Simulation summary

According to r2SCAN+rVV10, HfI$_7$W (space group No. 8) has an energy of formation of -0.61 eV per atom.
At the DFT-r2SCAN level, CCaN$_2$ (space group No. 36) shows an energy of formation of -0.73 eV per atom. Experimentally, CCaN2 (R-3m) has a formation enthalpy of -352 kJ/mol (298 K).
According to r2SCAN+U+rVV10, La$_2$NiO$_6$Re (space group No. 148) has an energy of formation of -2.69 eV per atom.
According to r2SCANh, Be$_2$O$_3$Zn (space group No. 36) has an energy of formation of -2.54 eV per atom.